Calculated properties

* ZrNbC2 (R-3m), (11-20) surface, 9.7 Å film: DFT-PBE DOS within ~0.2 eV of EF 0.386 states/eV per atom
* potassium aluminum molybdate (101̄0) surface (P3̄m1), 9.7 Å slab: DFT-PBE average nearest-neighbor distance 1.825 angstrom, z_max − z_min of the slab's atomic positions 11.38 angstrom, shortest interatomic distance 1.687 angstrom
* HfZrNbN₃ (P2₁/m): MACE-MPA-0 (machine-learned potential) enthalpy of formation -1.5 eV atom⁻¹
* Ag₃Sn (100) surface (Pmmn), 4.8 Å slab: DFT-PBE DOS within ~0.2 eV of EF 0.467 states/eV per atom
* Ag₅AuInSn (I2₁2₁2₁): r²SCAN+D3(BJ) (remark: doubtful) DOS within ~0.4 eV of EF 0.292 states/eV per atom
* MoIr (112̄0) surface (P6̄m2), 5.5 Å slab: DFT-PBEsol average nearest-neighbor distance 2.589 angstrom, z_max − z_min of the slab's atomic positions 3.799 angstrom, shortest interatomic distance 2.584 angstrom
* scheelite-type zirconium germanate: DFT (LDA) computed bandgap 3.9 eV
* Mg₂H₂O₃ (P3̄m1): DFT (r2SCAN) computed bandgap 4.7 eV
* ordered Hf₀.₅Zr₀.₅O₂ (010) surface (Pc), 10.0 Å slab: MACE-MPA-0 (machine-learned potential) surface energy 1.5 J/m²
* In2GaAlN4 (I-4), Pb substituting for In (site 1 of 2), 1 in 8: DFT-PBE cell parameter a 4.804 angstrom, c-axis length 9.410 angstrom, doped-site bond distance d_avg, averaged over the 4 nearest neighbours 2.285 angstrom, relative change in volume per atom 1.577 %
* AlInO3 (P63/mmc), (10-10) surface, 11.4 Å film: DFT-PBE electron affinity (EA) 4.4 eV
* SnSi₅Ge₅C (Pm), neutral interstitial Cu atom (Cuᵢ), 24-atom supercell: DFT (r2SCAN) DOS within ~0.4 eV of EF 0.131 states/eV per atom